Simulation summary

We ran r2SCAN on Sr2EuSbO6 (P21/c) and found that its bulk modulus is 138 GPa. In experiments on Ba3(AsO4)2 (R-3m), the formation enthalpy is -3421.7 kJ/mol, or -2.728 eV/atom (298.15 K). We ran r2SCAN on barium orthoarsenate (R-3m) and found that its energy of formation is -2.52 eV/atom.